We ran r2SCAN+rVV10 on the reaction Se-Se + H2 → Se-H + H-Se of one molecule with one Se-Se bond in amorphous As2Se3 (at one 2.36 Å bond picked as typical, with the attacked Se bonded to 1 Se and 1 As, and the leaving Se to 1 Se and 1 As at an angle of 97° to the bond, with the molecule beside it, before it reacts) (remark: a learned potential made the glass) and found that its distance from the attacked Se to the leaving Se is 2.37 Å, its distance from the attacked Se to the molecule's attacking H is 3.21 Å, its distance from the molecule's attacking H to the transferred H is 0.75 Å and its distance from the leaving Se to the transferred H is 2.90 Å.

When the reaction Se-Se + HBr → Se-Br + H-Se of one molecule with one Se-Se bond in amorphous GeSe2 (at one 2.34 Å bond picked as typical, with the attacked Se bonded to 1 Se and 1 Ge, and the leaving Se to 1 Se and 1 Ge at an angle of 102° to the bond, with the molecule beside it, before it reacts) is calculated with r2SCAN+rVV10 (remark: a learned potential made the glass), the distance from the attacked Se to the leaving Se is 2.34 Å, the distance from the attacked Se to the molecule's Br is 4.98 Å, the distance from the molecule's Br to the transferred H is 1.48 Å and the distance from the leaving Se to the transferred H is 4.98 Å.